Simulation summary

An In atom (neighbours O at 2.06, 2.06, 2.11, 2.13 and 2.23 Å; H at 2.11 Å; nearest metal Zn at 3.11 Å; 2.11 Å from the defect) at interstitial H (charge 0; as H on metal; nearest metals In at 2.1 Å, In at 2.7 Å, In at 2.8 Å, Zn at 3.0 Å and In at 3.4 Å) in low-density non-crystalline InGaZnO4 (mass density 5.53 g/cm³) was studied in LAK on r²SCAN geometries (remark: a learned potential made the glass; this form is never the stable one in HSE06), where its local s spin magnetization inside the PAW sphere equals -0.009 electrons, its p contribution to the atom's net spin in its projector augmented-wave (PAW) sphere equals -0.004 electrons and its d-projected spin population within the atomic PAW sphere equals 0.011 electrons.